Relaxed structures from a DFT study of interstitial H in GaP (F-43m)

They can include metastable forms and reference structures, such as a clean host or a free molecule. Learned potentials proposed many of the starting structures, and made any amorphous part.

A periodic cell (Ga108HP108, charge -1), relaxed in HSE06:
217
Lattice="0 0 16.3558 0 16.3559 0 -16.3559 0 0" pbc="T T T"
Ga -13.632 2.726 -0.001
Ga -2.761 2.761 0.011
Ga -10.9 5.451 0.001
Ga -13.628 8.179 -0.001
Ga -16.348 10.911 0.001
Ga -5.451 10.9 0.001
Ga -8.179 13.628 -0.001
Ga -2.726 13.632 -0.001
Ga -10.911 16.348 0.001
Ga -5.161 5.161 0.291
H -4.158 4.158 1.294
P -9.555 1.347 1.365
P -4.096 1.348 1.356
P -14.993 1.36 1.361
P -12.268 4.089 1.363
P -6.916 4.056 1.396
P -1.348 4.096 1.356
P -14.992 6.821 1.363
P -9.545 6.829 1.355
P -4.056 6.916 1.396
P -12.269 9.545 1.362
P -6.829 9.545 1.355
P -1.347 9.555 1.365
P -14.988 12.272 1.364
P -9.545 12.269 1.362
P -4.089 12.268 1.363
P -12.272 14.988 1.364
P -6.821 14.992 1.363
P -1.36 14.993 1.361
Ga -13.632 0.001 2.724
Ga -8.172 0.005 2.735
Ga -2.734 -0.001 2.718
Ga -10.905 2.726 2.726
Ga 0.001 2.734 2.718
Ga -5.441 2.761 2.691
Ga -2.761 5.441 2.691
Ga -13.632 5.453 2.725
Ga -8.214 5.461 2.735
Ga -10.905 8.18 2.72
Ga -5.461 8.214 2.735
Ga -0.005 8.172 2.735
Ga -13.63 10.905 2.726
Ga -8.18 10.904 2.72
Ga -2.726 10.905 2.726
Ga -10.905 13.63 2.726
Ga -5.453 13.632 2.725
Ga -0.001 13.632 2.724
P -12.269 1.362 4.09
P -6.804 1.365 4.087
P -1.369 1.369 4.082
P -14.993 4.091 4.091
P -9.555 4.087 4.104
P -4.096 4.096 4.104
P -12.267 6.817 4.089
P -6.816 6.816 4.084
P -1.365 6.804 4.087
P -14.992 9.542 4.089
P -9.542 9.542 4.088
P -4.087 9.555 4.104
P -12.267 12.267 4.091
P -6.817 12.267 4.089
P -1.362 12.269 4.09
P -14.995 14.995 4.089
P -9.542 14.992 4.089
P -4.091 14.993 4.091
Ga -0.007 0.007 5.445
Ga -8.173 2.717 5.446
Ga -8.176 8.176 5.448
Ga -2.717 8.172 5.446
Ga -10.904 0 5.452
Ga -5.462 0 5.452
Ga -13.632 2.728 5.451
Ga -2.734 2.734 5.452
Ga -10.911 5.451 5.459
Ga -5.454 5.454 5.457
Ga 0 5.462 5.452
Ga -13.629 8.178 5.452
Ga -10.903 10.903 5.453
Ga -5.451 10.911 5.459
Ga 0 10.903 5.452
Ga -13.631 13.632 5.451
Ga -8.178 13.629 5.452
Ga -2.728 13.632 5.451
P -14.995 1.363 6.812
P -9.542 1.362 6.816
P -4.091 1.36 6.814
P -12.272 4.088 6.819
P -6.821 4.089 6.816
P -1.36 4.091 6.814
P -14.987 6.816 6.82
P -9.542 6.817 6.815
P -4.089 6.821 6.816
P -12.265 9.541 6.817
P -6.817 9.542 6.815
P -1.362 9.542 6.816
P -14.992 12.267 6.815
P -9.541 12.265 6.817
P -4.088 12.272 6.819
P -12.267 14.992 6.815
P -6.816 14.987 6.82
P -1.362 14.995 6.812
Ga -13.632 0.001 8.176
Ga -8.178 -0.001 8.178
Ga -2.728 0.001 8.175
Ga -10.905 2.725 8.177
Ga -5.453 2.726 8.176
Ga -0.001 2.728 8.175
Ga -13.625 5.454 8.183
Ga -8.179 5.452 8.179
Ga -2.726 5.453 8.176
Ga -10.901 8.178 8.181
Ga -5.453 8.179 8.179
Ga 0.001 8.178 8.178
Ga -13.629 10.904 8.178
Ga -8.178 10.901 8.181
Ga -2.725 10.905 8.177
Ga -10.904 13.629 8.178
Ga -5.454 13.625 8.183
Ga 0 13.632 8.176
P -12.267 1.361 9.54
P -6.817 1.363 9.541
P -1.362 1.362 9.538
P -14.988 4.088 9.536
P -9.545 4.09 9.539
P -4.089 4.089 9.539
P -12.26 6.814 9.547
P -6.816 6.815 9.542
P -1.363 6.817 9.541
P -14.99 9.541 9.542
P -9.538 9.538 9.546
P -4.09 9.545 9.539
P -12.266 12.266 9.542
P -6.814 12.26 9.547
P -1.361 12.267 9.54
P -14.992 14.992 9.54
P -9.541 14.99 9.542
P -4.088 14.988 9.536
Ga -10.903 -0.001 10.905
Ga 0 0 10.904
Ga -13.63 2.725 10.903
Ga -8.18 2.732 10.903
Ga -2.726 2.726 10.902
Ga -16.348 5.451 10.896
Ga -10.892 5.455 10.915
Ga -5.451 5.451 10.908
Ga -13.626 8.178 10.906
Ga -8.175 8.175 10.916
Ga -2.732 8.18 10.903
Ga -10.902 10.902 10.906
Ga -5.455 10.892 10.915
Ga 0.001 10.903 10.905
Ga -13.629 13.629 10.904
Ga -8.178 13.626 10.906
Ga -2.725 13.63 10.903
Ga -5.451 16.348 10.896
P -4.087 1.347 12.253
P -14.992 1.362 12.266
P -9.542 1.363 12.265
P -12.269 4.09 12.263
P -6.829 4.096 12.263
P -1.347 4.087 12.253
P -14.992 6.817 12.266
P -9.525 6.806 12.283
P -4.096 6.829 12.263
P -12.262 9.538 12.27
P -6.806 9.525 12.283
P -1.363 9.542 12.265
P -14.99 12.265 12.267
P -9.538 12.262 12.27
P -4.09 12.269 12.263
P -12.265 14.99 12.267
P -6.817 14.992 12.266
P -1.362 14.992 12.266
Ga -13.629 -0.001 13.629
Ga -8.176 0.004 13.632
Ga -2.717 0.006 13.635
Ga -10.904 2.732 13.627
Ga -5.461 2.717 13.594
Ga -0.005 2.717 13.635
Ga -13.628 5.453 13.629
Ga -2.717 5.461 13.594
Ga -10.892 8.175 13.632
Ga -0.004 8.176 13.632
Ga -13.626 10.901 13.629
Ga -8.175 10.892 13.632
Ga -2.732 10.904 13.627
Ga -10.901 13.626 13.629
Ga -5.453 13.628 13.629
Ga 0.001 13.629 13.629
Ga -8.127 5.489 13.681
Ga -5.489 8.127 13.681
P -4.056 4.056 14.892
P -12.266 1.363 14.991
P -6.816 1.368 14.991
P -1.365 1.365 15.004
P -14.992 4.089 14.987
P -9.545 4.096 14.979
P -12.265 6.815 14.992
P -1.368 6.816 14.991
P -14.992 9.542 14.991
P -9.525 9.525 15.002
P -4.096 9.545 14.979
P -12.26 12.26 14.993
P -6.816 12.265 14.992
P -1.363 12.267 14.991
P -14.987 14.987 14.992
P -9.542 14.992 14.991
P -4.089 14.992 14.987
P -6.711 6.711 15.097
Ga 0 0 16.346
Ga -8.214 2.717 16.347
Ga -8.127 8.127 16.319
Ga -2.717 8.214 16.347
Ga -16.351 5.454 16.354
Ga -10.893 10.892 16.353
Ga -13.625 13.625 16.354
Ga -5.454 16.351 16.354

A periodic cell (Ga108HP108, charge +1), relaxed in HSE06:
217
Lattice="0 0 16.3558 0 16.3559 0 -16.3559 0 0" pbc="T T T"
Ga -10.904 0.002 0.001
Ga -5.455 0.006 0.006
Ga 0 -0.001 0.001
Ga -13.629 2.726 0
Ga -8.181 2.725 0.003
Ga -2.726 2.728 0.001
Ga -10.906 5.45 0.002
Ga -5.455 5.446 0.006
Ga -16.354 5.451 0.001
Ga -13.63 8.174 0.003
Ga -8.183 8.173 0.005
Ga -2.722 8.153 0.025
Ga -16.348 10.899 0.006
Ga -10.909 10.901 0.006
Ga -5.459 10.896 0.022
Ga -13.627 13.629 0.002
Ga -8.203 13.633 0.025
Ga -2.727 13.628 0.01
P -14.993 1.363 1.359
P -9.542 1.362 1.364
P -4.088 1.365 1.363
P -12.268 4.088 1.364
P -6.818 4.085 1.366
P -1.362 4.089 1.362
P -14.994 6.814 1.364
P -9.544 6.811 1.366
P -4.094 6.802 1.375
P -12.27 9.538 1.366
P -6.822 9.533 1.373
P -1.362 9.539 1.364
P -14.991 12.267 1.363
P -9.553 12.262 1.375
P -4.09 12.265 1.366
P -12.266 14.993 1.362
P -6.816 14.993 1.364
P -1.363 14.993 1.363
Ga -13.627 0.003 2.722
Ga -8.179 0.002 2.726
Ga -2.725 0.003 2.724
Ga -16.352 2.729 2.722
Ga -10.903 2.727 2.726
Ga -5.453 2.726 2.727
Ga -8.18 5.45 2.728
Ga -2.724 5.448 2.73
Ga -13.629 5.452 2.726
Ga -16.354 8.176 2.727
Ga -10.906 8.176 2.728
Ga -5.454 8.172 2.732
Ga -13.63 10.902 2.727
Ga -8.184 10.901 2.732
Ga -2.725 10.901 2.727
Ga -16.352 13.631 2.724
Ga -10.908 13.632 2.73
Ga -5.454 13.63 2.726
P -12.265 1.364 4.087
P -6.816 1.363 4.088
P -1.361 1.367 4.083
P -14.992 4.09 4.087
P -9.542 4.088 4.09
P -4.091 4.092 4.086
P -12.268 6.814 4.09
P -6.818 6.812 4.092
P -1.362 6.816 4.089
P -14.993 9.539 4.089
P -9.544 9.538 4.093
P -4.088 9.539 4.087
P -12.264 12.264 4.086
P -6.817 12.267 4.087
P -1.36 12.267 4.085
P -14.988 14.995 4.083
P -9.54 14.994 4.088
P -4.089 14.995 4.085
Ga -16.345 0.01 5.439
Ga -10.9 0.004 5.449
Ga -5.454 -0.001 5.445
Ga -13.625 2.73 5.447
Ga -2.719 2.74 5.437
Ga -16.352 5.456 5.449
Ga -2.726 8.176 5.45
Ga -5.459 10.897 5.441
Ga -0.001 10.902 5.446
Ga -13.616 13.636 5.438
Ga -8.179 13.629 5.449
Ga -2.72 13.636 5.438
Ga -8.178 2.727 5.451
Ga -10.903 5.452 5.451
Ga -5.453 5.451 5.452
Ga -13.629 8.178 5.451
Ga -8.181 8.175 5.453
Ga -10.905 10.902 5.452
P -14.988 1.367 6.81
P -9.538 1.363 6.814
P -4.097 1.387 6.79
P -12.265 4.091 6.814
P -6.816 4.09 6.814
P -1.361 4.095 6.811
P -14.993 6.818 6.815
P -9.542 6.814 6.816
P -4.088 6.815 6.813
P -12.266 9.54 6.815
P -6.815 9.541 6.814
P -1.363 9.542 6.816
P -14.969 12.259 6.791
P -9.541 12.267 6.813
P -4.088 12.268 6.795
P -12.261 14.995 6.81
P -6.814 14.993 6.815
P -1.355 15 6.801
Ga -2.71 0.054 8.124
Ga -16.302 13.646 8.124
Ga -13.616 0.01 8.167
Ga -8.179 0 8.178
Ga -16.345 2.739 8.167
Ga -10.9 2.729 8.174
Ga -5.454 2.733 8.178
Ga -13.627 5.456 8.174
Ga -8.179 5.452 8.176
Ga -2.725 5.454 8.174
Ga -10.904 8.177 8.176
Ga -5.455 8.172 8.171
Ga 0 8.177 8.178
Ga -13.623 10.902 8.179
Ga -8.184 10.9 8.171
Ga -2.747 10.902 8.154
Ga -10.902 13.631 8.174
Ga -5.455 13.609 8.154
P -12.261 1.367 9.539
P -6.814 1.363 9.54
P -1.355 1.377 9.533
P -14.989 4.095 9.539
P -9.54 4.09 9.54
P -4.089 4.093 9.538
P -12.266 6.816 9.54
P -6.816 6.814 9.54
P -1.363 6.815 9.541
P -14.993 9.542 9.541
P -9.542 9.539 9.54
P -4.086 9.537 9.54
P -1.307 12.246 9.486
P -12.262 12.267 9.538
P -6.819 12.269 9.54
P -14.978 15 9.533
P -9.541 14.993 9.54
P -4.111 15.049 9.484
Ga -2.381 13.976 10.558
Ga -10.902 0.003 10.903
Ga -5.455 0.025 10.924
Ga -16.302 0.054 10.888
Ga -13.616 2.74 10.897
Ga -8.18 2.728 10.904
Ga -2.72 2.74 10.898
Ga -10.908 5.448 10.902
Ga -16.352 5.454 10.903
Ga -5.454 5.451 10.903
Ga -13.627 8.176 10.905
Ga -8.203 8.152 10.901
Ga -2.727 8.168 10.905
Ga -5.534 10.822 10.873
Ga -16.331 10.901 10.925
Ga -10.904 10.901 10.903
Ga -13.616 13.636 10.898
Ga -8.188 13.628 10.905
H -3.483 12.872 11.655
P -14.969 1.387 12.275
P -9.541 1.365 12.266
P -4.088 1.382 12.265
P -12.264 4.091 12.269
P -6.817 4.091 12.266
P -1.36 4.093 12.267
P -14.991 6.814 12.266
P -9.554 6.802 12.272
P -4.09 6.812 12.268
P -12.265 9.538 12.266
P -6.855 9.501 12.283
P -1.361 9.536 12.265
P -14.973 12.268 12.266
P -9.544 12.265 12.268
P -12.262 14.995 12.267
P -6.819 14.994 12.264
P -1.307 15.048 12.288
P -4.297 12.057 12.476
Ga -13.623 -0.001 13.632
Ga -8.184 0.007 13.633
Ga -2.747 0.024 13.632
Ga -10.905 2.725 13.631
Ga -5.459 2.736 13.637
Ga -0.001 2.732 13.632
Ga -8.184 5.446 13.633
Ga -13.63 5.451 13.631
Ga -2.725 5.451 13.632
Ga -16.348 8.171 13.634
Ga -10.909 8.171 13.633
Ga -5.46 8.156 13.637
Ga -13.619 10.897 13.637
Ga -8.2 10.896 13.637
Ga -16.331 13.608 13.633
Ga -10.904 13.63 13.633
Ga -2.692 10.822 13.711
Ga -5.533 13.662 13.711
P -12.266 1.363 14.994
P -6.815 1.364 14.993
P -1.363 1.362 14.992
P -14.993 4.089 14.994
P -9.544 4.085 14.996
P -4.088 4.091 14.995
P -12.27 6.812 14.996
P -6.822 6.804 15
P -1.362 6.813 14.994
P -14.991 9.54 14.994
P -9.551 9.533 15.001
P -4.105 9.502 15.032
P -12.265 12.267 14.995
P -6.854 12.251 15.032
P -1.361 12.269 14.997
P -14.993 14.993 14.992
P -9.542 14.993 14.994
P -4.086 14.994 14.996

A periodic cell (Ga108HP108, net moment 1 μB), relaxed in HSE06:
217
Lattice="0 0 16.3558 0 16.3559 0 -16.3559 0 0" pbc="T T T"
Ga -8.178 2.722 0
Ga -5.454 5.444 0.004
Ga -10.905 5.45 0
Ga -2.726 8.141 0.037
Ga -13.634 8.178 0
Ga -8.182 8.173 0.004
Ga -10.911 10.901 0.004
Ga -5.46 10.894 0.014
Ga -8.213 13.627 0.037
P -14.991 1.364 1.356
P -9.54 1.361 1.363
P -4.087 1.363 1.36
P -12.267 4.088 1.362
P -6.818 4.083 1.365
P -1.361 4.09 1.359
P -14.994 6.815 1.362
P -9.544 6.812 1.366
P -4.096 6.792 1.385
P -12.272 9.538 1.365
P -6.823 9.533 1.375
P -1.362 9.539 1.363
P -14.993 12.268 1.359
P -9.563 12.26 1.384
P -4.09 12.265 1.362
P -12.265 14.994 1.36
P -6.816 14.994 1.362
P -1.363 14.992 1.358
Ga -13.626 0.004 2.719
Ga -8.175 0.002 2.725
Ga -2.723 0.002 2.722
Ga -16.351 2.729 2.719
Ga -10.902 2.727 2.724
Ga -5.45 2.724 2.725
Ga -2.722 5.444 2.733
Ga -13.628 5.454 2.724
Ga -8.178 5.45 2.727
Ga -16.353 8.18 2.725
Ga -10.905 8.177 2.727
Ga -5.454 8.173 2.734
Ga -13.631 10.905 2.724
Ga -8.183 10.901 2.734
Ga -2.724 10.903 2.724
Ga -16.353 13.632 2.722
Ga -10.91 13.633 2.732
Ga -5.452 13.631 2.724
P -12.263 1.365 4.085
P -6.814 1.363 4.088
P -1.359 1.369 4.079
P -14.991 4.092 4.085
P -9.54 4.088 4.089
P -4.091 4.092 4.085
P -12.267 6.815 4.089
P -6.818 6.812 4.094
P -1.361 6.818 4.087
P -14.992 9.541 4.087
P -9.543 9.538 4.094
P -4.088 9.541 4.088
P -12.262 12.265 4.084
P -6.814 12.268 4.088
P -1.36 12.268 4.084
P -14.986 14.997 4.079
P -9.537 14.994 4.087
P -4.087 14.995 4.084
Ga -16.346 0.009 5.438
Ga -10.896 0.004 5.448
Ga -5.449 0.002 5.448
Ga -13.625 2.73 5.447
Ga -2.718 2.742 5.435
Ga -16.351 5.459 5.448
Ga -16.352 10.906 5.447
Ga -5.451 10.904 5.449
Ga -13.611 13.636 5.433
Ga -2.717 13.637 5.444
Ga -8.174 2.727 5.45
Ga -10.902 5.454 5.45
Ga -5.45 5.452 5.453
Ga -13.628 8.181 5.45
Ga -8.178 8.177 5.456
Ga -2.723 8.18 5.452
Ga -10.903 10.905 5.453
Ga -8.175 13.632 5.452
P -14.986 1.369 6.808
P -9.534 1.364 6.813
P -4.088 1.392 6.786
P -12.263 4.092 6.813
P -6.814 4.09 6.814
P -1.359 4.098 6.808
P -14.991 6.821 6.813
P -9.54 6.815 6.816
P -4.087 6.818 6.814
P -12.265 9.541 6.814
P -6.813 9.543 6.815
P -1.362 9.546 6.815
P -14.96 12.267 6.782
P -9.538 12.268 6.814
P -4.084 12.272 6.805
P -12.257 14.997 6.807
P -6.809 14.992 6.816
P -1.35 15.004 6.799
Ga -2.711 0.046 8.131
Ga -16.304 13.644 8.126
Ga -13.615 0.009 8.168
Ga -8.173 0 8.178
Ga -16.346 2.739 8.168
Ga -10.896 2.729 8.173
Ga -5.449 2.729 8.175
Ga -13.626 5.459 8.173
Ga -8.175 5.452 8.176
Ga -2.723 5.456 8.175
Ga -10.903 8.18 8.176
Ga -5.449 8.181 8.178
Ga 0.001 8.182 8.178
Ga -13.625 10.906 8.175
Ga -8.176 10.906 8.178
Ga -2.725 10.918 8.172
Ga -10.9 13.632 8.175
Ga -5.437 13.629 8.173
P -12.257 1.37 9.536
P -6.809 1.361 9.541
P -1.35 1.378 9.529
P -14.986 4.098 9.537
P -9.537 4.09 9.539
P -4.087 4.093 9.538
P -12.265 6.818 9.539
P -6.816 6.815 9.539
P -1.363 6.82 9.541
P -14.993 9.546 9.54
P -9.54 9.539 9.54
P -4.086 9.55 9.543
P -12.262 12.268 9.538
P -6.808 12.269 9.542
P -1.292 12.277 9.47
P -14.977 15.005 9.528
P -9.536 14.993 9.541
P -4.078 15.056 9.477
Ga -2.496 13.85 10.684
Ga -10.9 0.002 10.901
Ga -5.437 0.004 10.904
Ga -16.304 0.051 10.889
Ga -13.611 2.744 10.897
Ga -8.175 2.726 10.901
Ga -2.717 2.733 10.896
Ga -10.91 5.445 10.9
Ga -16.353 5.456 10.901
Ga -5.452 5.453 10.902
Ga -8.213 8.141 10.906
Ga -13.629 8.18 10.901
Ga -2.728 8.18 10.906
Ga -5.539 10.818 10.898
Ga -16.35 10.918 10.902
Ga -10.902 10.903 10.902
Ga -13.622 13.638 10.895
Ga -8.177 13.627 10.906
H -3.475 12.853 11.68
P -14.96 1.395 12.266
P -9.538 1.364 12.265
P -4.084 1.372 12.261
P -12.262 4.094 12.269
P -6.814 4.089 12.265
P -1.36 4.093 12.265
P -14.993 6.818 12.265
P -9.563 6.793 12.273
P -4.09 6.815 12.268
P -12.266 9.541 12.265
P -6.871 9.483 12.28
P -1.367 9.55 12.264
P -14.983 12.272 12.261
P -9.54 12.265 12.268
P -12.262 14.995 12.265
P -6.808 14.991 12.264
P -1.292 15.063 12.257
P -4.397 11.965 12.568
Ga -13.625 0.003 13.627
Ga -8.176 -0.001 13.627
Ga -2.725 0.006 13.615
Ga -16.352 2.73 13.627
Ga -10.903 2.724 13.628
Ga -5.451 2.728 13.629
Ga -8.183 5.444 13.632
Ga -13.631 5.453 13.628
Ga -2.724 5.453 13.63
Ga -10.911 8.173 13.632
Ga -5.46 8.163 13.639
Ga -0.001 8.181 13.626
Ga -13.627 10.904 13.629
Ga -8.191 10.895 13.638
Ga -16.35 13.631 13.615
Ga -10.902 13.631 13.63
Ga -2.725 10.818 13.716
Ga -5.539 13.635 13.715
P -12.265 1.363 14.992
P -6.813 1.362 14.99
P -1.362 1.362 14.987
P -14.992 4.09 14.992
P -9.543 4.083 14.995
P -4.088 4.089 14.992
P -12.272 6.813 14.995
P -6.823 6.802 15
P -1.362 6.815 14.994
P -14.994 9.543 14.99
P -9.552 9.533 15
P -12.266 12.268 14.992
P -1.367 12.27 14.983
P -14.993 14.993 14.987
P -9.54 14.993 14.994
P -4.086 14.99 14.983
P -4.101 9.481 15.052
P -6.871 12.253 15.05
Ga -10.903 0.001 16.353
Ga -5.449 -0.001 16.352
Ga 0.001 0 16.351
Ga -13.628 2.727 16.352
Ga -2.723 2.726 16.353
Ga -16.353 5.452 16.353
Ga -0.001 10.907 16.352
Ga -13.629 13.632 16.353
Ga -2.728 13.627 16.353

A periodic cell (Ga108HP108, charge +1), relaxed in HSE06:
217
Lattice="0 0 16.3558 0 16.3559 0 -16.3559 0 0" pbc="T T T"
Ga -10.894 -0.001 0
Ga -5.469 0 0
Ga -8.181 2.727 0.001
Ga -2.743 2.756 0.018
Ga -10.905 5.45 -0.001
Ga -5.458 5.455 0.002
Ga 0 5.461 0
Ga -13.628 8.174 0.001
Ga -8.186 8.169 0
Ga -2.73 8.175 -0.001
Ga -10.901 10.898 0.003
Ga 0 10.887 0
Ga -13.6 13.614 0.019
Ga -8.18 13.625 -0.001
P -4.106 12.249 1.343
P -14.98 1.375 1.404
P -9.54 1.363 1.365
P -4.113 1.385 1.354
P -12.265 4.09 1.372
P -6.823 4.094 1.363
P -1.367 4.103 1.366
P -14.993 6.815 1.365
P -9.546 6.809 1.365
P -4.093 6.816 1.364
P -12.262 9.532 1.364
P -6.827 9.529 1.366
P -1.363 9.535 1.363
P -14.97 12.241 1.355
P -9.539 12.263 1.364
P -12.252 14.989 1.366
P -6.82 14.992 1.363
P -1.485 14.867 1.489
H -2.311 14.047 2.307
Ga -8.18 0 2.73
Ga -10.898 2.725 2.73
Ga -5.471 2.741 2.737
Ga -0.019 2.755 2.741
Ga -13.63 5.457 2.73
Ga -8.181 5.455 2.73
Ga -2.735 5.461 2.735
Ga -10.9 8.174 2.731
Ga -5.453 8.179 2.729
Ga 0.001 8.175 2.73
Ga -13.614 10.884 2.738
Ga -8.177 10.902 2.729
Ga -2.72 10.904 2.72
Ga -10.894 13.62 2.735
Ga -5.451 13.636 2.72
Ga -13.6 16.336 2.742
Ga -2.782 0.098 2.783
Ga -16.257 13.572 2.783
P -12.263 1.365 4.094
P -6.822 1.364 4.095
P -1.354 1.385 4.114
P -14.99 4.093 4.094
P -9.542 4.09 4.093
P -4.094 4.092 4.093
P -12.265 6.814 4.093
P -6.816 6.816 4.091
P -1.364 6.816 4.092
P -14.992 9.534 4.095
P -9.539 9.54 4.091
P -4.086 9.546 4.086
P -1.344 12.25 4.106
P -12.263 12.261 4.094
P -6.809 12.27 4.086
P -14.97 15 4.114
P -9.539 14.991 4.092
P -4.106 15.012 4.106
Ga -5.474 0.004 5.474
Ga 0 -0.001 5.469
Ga -13.63 2.726 5.458
Ga -8.183 2.727 5.458
Ga -2.738 2.741 5.471
Ga -10.904 5.451 5.456
Ga -5.458 5.454 5.458
Ga -0.003 5.455 5.458
Ga -13.628 8.172 5.458
Ga -8.178 8.177 5.455
Ga -2.729 8.179 5.453
Ga -16.353 10.881 5.474
Ga -10.901 10.897 5.458
Ga -5.451 10.904 5.451
Ga -13.614 13.617 5.472
Ga -8.177 13.626 5.453
Ga -2.72 13.636 5.451
Ga -10.901 16.352 5.458
P -14.991 1.364 6.82
P -9.544 1.362 6.819
P -4.095 1.364 6.821
P -12.268 4.088 6.818
P -6.819 4.089 6.818
P -1.364 4.094 6.823
P -14.993 6.812 6.819
P -9.542 6.814 6.817
P -4.092 6.816 6.815
P -12.267 9.537 6.818
P -6.814 9.542 6.814
P -1.366 9.529 6.826
P -14.992 12.26 6.822
P -9.539 12.264 6.815
P -4.086 12.269 6.809
P -12.262 14.991 6.823
P -6.827 14.989 6.826
P -1.363 14.992 6.82
Ga -8.186 -0.001 8.186
Ga -2.73 0 8.18
Ga -10.906 2.726 8.181
Ga -5.458 2.728 8.183
Ga -0.001 2.727 8.181
Ga -13.63 5.45 8.181
Ga -8.181 5.451 8.18
Ga -2.731 5.455 8.181
Ga -10.904 8.175 8.181
Ga -5.455 8.177 8.178
Ga 0 8.17 8.185
Ga -13.628 10.897 8.183
Ga -8.178 10.9 8.178
Ga -2.729 10.902 8.177
Ga -10.9 13.625 8.181
Ga -5.453 13.626 8.176
Ga 0.001 13.625 8.18
Ga -13.628 16.354 8.181
P -12.269 1.361 9.544
P -6.82 1.363 9.543
P -1.365 1.363 9.54
P -14.994 4.087 9.544
P -9.544 4.088 9.543
P -4.093 4.09 9.541
P -12.268 6.812 9.543
P -6.817 6.814 9.541
P -1.366 6.81 9.545
P -14.993 9.536 9.543
P -9.542 9.538 9.541
P -4.092 9.54 9.539
P -12.265 12.262 9.541
P -6.816 12.264 9.539
P -1.364 12.263 9.539
P -14.993 14.99 9.54
P -9.546 14.99 9.546
P -4.093 14.992 9.539
Ga -10.905 0 10.905
Ga 0 0 10.894
Ga -13.629 2.727 10.903
Ga -8.182 2.726 10.905
Ga -2.731 2.726 10.898
Ga -10.905 5.45 10.905
Ga -5.457 5.451 10.904
Ga 0.001 5.452 10.904
Ga -13.63 8.174 10.905
Ga -8.181 8.175 10.904
Ga -2.731 8.174 10.9
Ga -10.904 10.899 10.904
Ga -5.458 10.897 10.901
Ga -0.003 10.898 10.9
Ga -13.63 13.625 10.898
Ga -8.181 13.625 10.9
Ga -2.735 13.621 10.894
Ga -5.458 16.353 10.9
P -14.997 1.359 12.267
P -9.544 1.361 12.269
P -4.095 1.366 12.262
P -12.269 4.086 12.269
P -6.819 4.088 12.267
P -1.373 4.092 12.263
P -14.994 6.811 12.268
P -9.544 6.812 12.267
P -4.093 6.814 12.265
P -12.268 9.537 12.267
P -6.819 9.537 12.267
P -1.364 9.533 12.261
P -14.99 12.261 12.262
P -9.542 12.263 12.265
P -4.094 12.262 12.263
P -12.265 14.983 12.265
P -6.823 14.992 12.261
P -1.366 14.989 12.252
Ga -13.613 0.005 13.612
Ga -16.351 2.745 13.61
Ga -10.904 2.727 13.628
Ga -5.458 2.726 13.629
Ga -8.182 5.45 13.629
Ga -13.629 5.452 13.628
Ga -2.731 5.458 13.629
Ga -10.906 8.174 13.63
Ga -5.458 8.172 13.627
Ga -0.001 8.175 13.628
Ga -13.63 10.898 13.629
Ga -8.183 10.897 13.628
Ga -2.738 10.884 13.614
Ga -10.898 13.625 13.63
Ga -5.471 13.618 13.615
Ga -0.019 13.614 13.6
Ga -2.742 16.337 13.599
Ga -8.181 16.354 13.628
P -12.267 1.358 14.997
P -6.82 1.364 14.991
P -1.405 1.378 14.977
P -14.997 4.088 14.996
P -9.544 4.087 14.994
P -4.095 4.093 14.989
P -12.269 6.811 14.994
P -6.82 6.812 14.992
P -1.365 6.815 14.992
P -14.992 9.535 14.991
P -9.544 9.536 14.993
P -4.095 9.534 14.991
P -1.354 12.242 14.97
P -12.263 12.261 14.99
P -6.822 12.261 14.991
P -14.98 14.951 14.98
P -9.54 14.99 14.992
P -4.114 15.002 14.97
Ga -16.148 0.211 16.144
Ga -13.613 2.743 16.35
Ga -2.783 13.572 16.257
Ga -5.475 10.881 16.351
